We ran r²SCAN+rVV10 on a Ni-on-Mg substitution (NiMg) in tetragonal ordered Mg0.5Zn0.5Se (P-4m2, No. 115) (alloy with an ordered atomic arrangement) and found that its nickel Bader net charge at a total defect charge of +1 is 0.73 e, its nickel Bader net charge at a total defect charge of 0 is 0.73 e and its nickel Bader net charge at a total defect charge of -1 is 0.45 e.